{"compound": "Hf2PtNiSi2", "space_group": "R3m", "method": "r2SCAN", "atomic volume [Å^3/atom]": 17}
{"compound": "Ga₂S₂Te", "space_group": "I4₁md, no. 109", "method": "r2SCAN", "effective mass of electrons [m0]": 0.43}
{"compound": "CsKRhF₆", "space_group": "P3m1, no. 156", "system": "[0001]–[1-100] shear strain: +1.5%", "method": "HSE06", "max. atomic spin moment ms [Bohr magnetons]": 0.805}
{"compound": "V₃HfSSe₇", "space_group": "Cm, no. 8", "method": "HSE06", "magnetic moment per atom [μ_B/atom]": 0.3}